Task: estimate the SG4 result for the (100) facet of Hf₂PtGa₂ intermetallic (space group C2/m, No. 12) (9.0 Å film).
Answer: work function 4.13 eV

Q: What does HISS give for the (10-10) facet of CoAuCu₄Sn₆ intermetallic (space group P-3m1, No. 164) (3.5 Å film)?
A: The work function is 4.58 eV.

Q: What does rev-vdW-DF2 give for the (100) surface of Sc2Co2Zn (space group Immm) (9.8 Å film)?
A: The work function is 4.05 eV.

Task: estimate the HSEsol result for the (100) facet of CaPd₂InGa intermetallic (space group P4/nmm, No. 129) (8.7 Å film).
Answer: work function 3.87 eV

Q: What does DFT (LDA) give for a two-dimensional crystal of TaSn₂Se₆ (tantalum tin selenide) (space group C2/m, No. 12) (2 layers)?
A: The work function is 5.44 eV.

Task: estimate the HSEsol result for Pd₂Ni₃GeSi₃(010) surface (space group Amm2, No. 38) (16.1 Å film).
Answer: work function 4.91 eV

Task: estimate the hybrid DFT (HSE06) result for the (110) facet of SrAuAg intermetallic (space group Pnma, No. 62) (7.9 Å film).
Answer: work function 3.22 eV

Task: estimate the hybrid DFT (HSE06) result for the (0001) facet of Pt₃Ag₂ intermetallic (space group P-3m1, No. 164) (11.8 Å film) (remark: doubtful).
Answer: work function 5.84 eV

Task: estimate the DFT (PBEsol) result for a neutral magnesium antisite on the bismuth site (Mg_Bi) in a sheet of MgZnBi intermetallic (24-atom cell) (remark: doubtful).
Answer: work function 3.88 eV

Q: What does DFT (PBEsol) give for a slab cut parallel to the (110) plane of Zr₅NO₂ (about 10 Å thick (on the ordered crystal's own axes), with S for the outermost O)?
A: The work function is 3.36 eV.

Task: estimate the DFT (PBEsol) result for the (010) facet of CsCo₃O₆ (cesium cobalt oxide) (space group C2/m, No. 12) (8.4 Å film).
Answer: work function 5.02 eV

Q: What does DFT (LDA) give for the (10-10) surface of Sc3AgIn2 (space group P-3m1) (12.8 Å film)?
A: The work function is 3.41 eV.

Q: What does WC give for the (10-10) facet of SrNiCu₂ intermetallic (space group R-3m, No. 166) (7.1 Å film)?
A: The work function is 3.05 eV.

Task: estimate the rVV10 result for a sheet of VPdTe4 (space group Cm) (1 layer) (remark: doubtful).
Answer: work function 4.74 eV

Task: estimate the r2SCAN+D3(BJ) result for the (11-20) surface of LaY4Se5 (space group R-3m) (6.1 Å film).
Answer: work function 2.62 eV

Task: estimate the DFT (r2SCAN) result for the (101) facet of Sc₅Si₃ (scandium silicide) (space group I4/mcm, No. 140) (4.8 Å film).
Answer: work function 3.37 eV

Q: What does DFT (PBEsol) give for the (010) surface of Ti4Ni2P3 (space group Amm2) (21.4 Å film) (remark: doubtful: the smearing may have much effect on the result)?
A: The work function is 3.74 eV.

Task: estimate the HSE12s result for the (0001) surface of Ni3In (space group P63/mmc) (4.2 Å film) (remark: doubtful).
Answer: work function 4.22 eV

Q: What does vdW-DF3-opt2 give for the (100) facet of Pd₃Au₃Cu₂ intermetallic (space group Immm, No. 71) (9.8 Å film)?
A: The work function is 5.41 eV.

Q: What does rev-vdW-DF2 give for the (101) facet of Ir₅ZnAl₄ intermetallic (space group P4/mmm, No. 123) (11.7 Å film)?
A: The work function is 4.31 eV.

Q: What does DFT (PBEsol) give for the (100) surface of Mo2RuNi (space group I4/mmm) (5.7 Å film)?
A: The work function is 4.50 eV.

Task: estimate the DFT (r2SCAN) result for the (100) surface of YScGa (space group P4/nmm) (8.5 Å film).
Answer: work function 2.85 eV

Q: What does hybrid DFT (HSE06) give for YGeS(100) surface (space group P4/nmm, No. 129) (11.2 Å film)?
A: The work function is 4.27 eV.

Task: estimate the r2SCAN+SOC result for the (11-20) surface of Ba3SnN (space group P63/mmc) (15.1 Å film).
Answer: work function 2.23 eV

Q: What does DFT (LDA) give for the (001) surface of NiTi (space group Pnma) (10.1 Å film)?
A: The work function is 3.77 eV.

Q: What does hybrid DFT (HSE06) give for the (10-10) facet of CePtIn intermetallic (space group P-62m, No. 189) (19.5 Å film)?
A: The work function is 3.02 eV.

Task: estimate the DFT (r2SCAN) result for the (101) surface of MoAl4 (space group I4/m) (12.4 Å film).
Answer: work function 4.27 eV

Q: What does r2SCAN+rVV10 give for the (100) surface of Zr2Ni2Sn (space group P42/mnm) (10.5 Å film)?
A: The work function is 3.68 eV.

Q: What does DFT (r2SCAN) give for the (110) facet of TaPtAl intermetallic (space group F-43m, No. 216) (10.6 Å film)?
A: The work function is 4.36 eV.

Task: estimate the optB86b-vdW result for the (110) facet of TaPt intermetallic (space group P4/mmm, No. 123) (17.8 Å film).
Answer: work function 4.69 eV

Q: What does hybrid DFT (HSE06) give for a (10-10) film of Y3RhGa3Sn2 (about 12 Å thick (on the ordered crystal's own axes), with Ge for the outermost Sn)?
A: The work function is 3.17 eV.

Task: estimate the WC result for the (11-20) facet of KRhSe₂ (potassium rhodium selenide) (space group R3m, No. 160) (3.8 Å film).
Answer: work function 3.53 eV